A nearest-neighbor Sn(Hf)–F(O) pair in monoclinic hafnia (charge 0, spin 1/2, on the O site with 3 Hf at a mean 2.08 Å, about C1 symmetry, nucleus: O with 2 Hf at 2.04 to 2.06 Å and 1 Sn at 2.15 Å, 2.15 Å from the atom with the most spin) was studied in HSE06 (remark: this charge is never the stable one), where its a_iso(¹⁷O) equals -35.3 MHz, its ¹⁷O anisotropic HFCC A_aniso (A∥ = A_iso + 2A_aniso) equals -8.83 MHz, its e²qQ/h for ¹⁷O equals 1.44 MHz, its EFG asymmetry parameter η equals 0.89, its site spin magnetisation (Voronoi-cell integration) equals 0.057 electrons and its s contribution to the site's PAW-sphere spin magnetisation equals 0.004 electrons.
A nearest-neighbor V(Al)–Ga(Al) pair in alpha-aluminum oxide (charge -2, spin 1/2, about C1 symmetry, nucleus: O with 4 Al at 1.86 to 2.04 Å, 2.48 Å from the atom with the most spin) was studied in HSE06, where its a_iso(¹⁷O) equals -18.5 MHz, its ¹⁷O anisotropic HFCC A_aniso (A∥ = A_iso + 2A_aniso) equals -20.7 MHz, its e²qQ/h for ¹⁷O equals -0.96 MHz, its EFG asymmetry parameter η equals 0.89, its site spin magnetisation (Voronoi-cell integration) equals 0.117 electrons and its s contribution to the site's PAW-sphere spin magnetisation equals 0.003 electrons.
Within HSE06, a Ni(Zr) center in monoclinic zirconium dioxide (#14) (charge -2, spin 1, about C1 symmetry, nucleus: O with 2 Zr at 2.00 to 2.03 Å and 1 Ni at 2.04 Å, 2.04 Å from the atom with the most spin) is found to have an a_iso(¹⁷O) of -19.7 MHz, a ¹⁷O anisotropic HFCC A_aniso (A∥ = A_iso + 2A_aniso) of -5.44 MHz, an e²qQ/h for ¹⁷O of -0.86 MHz, an EFG asymmetry parameter η of 0.60, a site spin magnetisation (Voronoi-cell integration) of 0.053 electrons and a s contribution to the site's PAW-sphere spin magnetisation of 0.005 electrons.